Simulation summary

Compound  Method  Al-F distance in the transition state (breaking bond) [Å]  Magnitude of the transition state's imaginary frequency (rigid slab) [cm-1]  Net Bader charge on the adsorbate in the transition state [e]  Zero-point correction to the forward barrier [eV]
the reaction AlF* → Al* + F* on Al-terminated D023-ZrAl3(110)  rev-vdW-DF2  2.50  88  -0.71  -0.02